DFT results

formula & system & method & result \\
\hline
180° domain wall lying on (11-20) in R3c LiNb0.250Ta0.750O3 & the Y wall, one random arrangement of 220 sites & r2SCAN+rVV10 & d_mean(Li) inside a domain 2.140 Å; d_mean(Ta) inside a domain 1.991 Å; d_mean(Nb) inside a domain 1.996 Å; avg. Li bond length, DW region 2.157 Å; avg. Ta bond length, DW region 1.984 Å; avg. Nb bond length, DW region 1.987 Å \\
the 180° domain wall on (11-20) in R3c LiTaO3 & the Y wall & r2SCAN+rVV10 & d_mean(Li) inside a domain 2.143 Å; d_mean(Ta) inside a domain 1.989 Å; avg. Li bond length, DW region 2.159 Å; avg. Ta bond length, DW region 1.983 Å; mean bond length of Li at the moving wall's transition state 2.130 Å; mean bond length of Ta at the moving wall's transition state 1.983 Å \\
180° domain wall lying on (10-10) in R3c LiNbO3 & the X wall & r2SCAN+rVV10 & d_mean(Li) inside a domain 2.131 Å; d_mean(Nb) inside a domain 2.003 Å; avg. Li bond length, DW region 2.152 Å; avg. Nb bond length, DW region 1.992 Å; mean bond length of Li at the moving wall's transition state 2.138 Å; mean bond length of Nb at the moving wall's transition state 1.991 Å \\